r²SCAN gives O vacancy with added H near the amorphous La2O3/amorphous SiO2 interface (d_int = 0.3 Å (in a-SiO2, from interface #1)) (remark: one site in one model; shallow levels aren't counted; the passivant doesn't stay bonded at the defect; includes a wider rearrangement of the stack; its depth differs with its charge) a stable charge state at the VBM of amorphous La2O3 of 3 e and a stable charge state at the CBM of amorphous La2O3 of -1 e.